Computed values

rVV10 run on Pt₃S₃Se₅V [P3m1] finished: a-axis lattice constant = 3.676 angstrom, unit-cell parameter c = 21.42 angstrom, crystal density = 7.468 g/cc, average distance from each atom to its closest neighbor = 2.504 angstrom